Simulation summary

- Cr₅V₃ (P4/mmm, #123), (110) surface, film thickness 4.0 Å: HISS mean density of states in a window of roughly ±0.2 eV centred on E_F 0.844 states/eV per atom
- Br₆Cs₂HgSn (R3̄, #148), neutral Hg on the Cs site, 30 atoms per supercell: DFT (PBEsol) average outward breathing displacement of the defect's nearest neighbours 0.034 Å, largest displacement of a host atom 0.248 Å
- AuFe₂Pd₆ (Fmmm, #69), neutral Pd vacancy (next to 2 Au, 2 Fe and 8 Pd), relative to the pure elements, supercell of 27 atoms: DFT (PBEsol) ΔE_f 1.5 eV
- As₄Ba₂In₂Sr (C2/m, #12): PET-OMAD-S (machine-learned potential) ΔE_f -0.8 eV/atom
- Y3Ni2AuIn3 (P31m), La substituting for Y, 1 in 9: SOGGA substitution energy E_sub 0.2 eV
- Fe₅Ni (C2/m, #12), (010) surface, film thickness 10.9 Å: DFT (PBEsol) (remark: not the ground state) surface energy 3.1 J/m2
- InGaAl2P2Sb2 (Cm), (010) surface, 6.2 Å film: DFT (r2SCAN) surface energy 0.5 J/m2
- Mg₃O₄V (P2/c, #13): DFT (r2SCAN) length of lattice vector a 5.200 Å, cell length b 5.987 Å, unit-cell parameter c 5.143 Å